Computed values

* Al2Ga (C2/m): DFT-PBE N(E) within ~0.2 eV of E_F 0.387 states/eV per atom
* Pb2Si4C5Ge (Cm): PET-OMat-S (machine-learned potential) Hill-averaged shear modulus G_H 87.78 GPa, modulus of elasticity (Hill average) 214.8 GPa, maximum zone-centre phonon frequency ω_max of the modelled cell 796.2 cm⁻¹, ν_VRH 0.224, polycrystalline longitudinal elastic wave velocity v_l 6.235 km s⁻¹, isotropic aggregate V_S 3.720 km s⁻¹
* SnTiSe4 (P2/m): DFT-r2SCAN N(E) within ~0.2 eV of E_F 0.241 states/eV per atom
* CuPt-ordered InGaAs2 (R3m), (11-20) surface, 12.5 Å film: DFT-r2SCAN ionization potential 5.12 eV
* NbS2 (P63/mmc), bismuth substitutional on niobium (Bi_Nb), 1 in 8: DFT-PBE (remark: doubtful: it includes the strain energy of another functional's geometry) energy of substitution 4.27 eV
* BAlAs2 (P3m1): DFT-PBEsol maximum zone-centre phonon frequency ω_max of the modelled cell 622.8 cm⁻¹
* Nb2TiHfO8 (C222): SevenNet-0 (machine-learned potential) maximum zone-centre phonon frequency ω_max of the modelled cell 611.1 cm⁻¹, mixing energy relative to HfTi3O8 and HfNb3O8 in the C222 structure -4.388 meV atom⁻¹
* In8AuCuMn2 (P422): DFT-PBE (remark: not the ground state) density ρ 8.355 g cm⁻³, avg. NN distance r_NN 2.813 Å, a 6.821 Å, cell parameter along the c axis 5.507 Å, mean interatomic distance between copper and its 10 nearest neighbouring atoms 2.825 Å, mean interatomic distance between gold and its 10 nearest neighbouring atoms 2.912 Å
* Sn3Ag2CdSc3 (Amm2): DFT-PBEsol mean interatomic distance between cadmium and its 12 nearest neighbouring atoms 3.119 Å
* IrRe3 (I4/mmm), (100) facet, 5.8 Å film: r2SCAN+rVV10 (remark: doubtful: it includes the strain energy of another functional's geometry) E_surf 4.28 J/m²
* Sn2Pb3S3Se2 (Cm), neutral lead vacancy (V_Pb) (site 2 of 3), 30-atom cell, from the pure elements: DFT-PBE (remark: doubtful: it includes the strain energy of another functional's geometry) formation energy E_f 1.27 eV
* CuCdSeSO8 (Cm): DFT-PBE (remark: doubtful: the cell and its end members may not have kept one structure) mixing energy relative to Cd2SeSO8 and Cu2SeSO8 in the Amm2 structure 5.581 meV atom⁻¹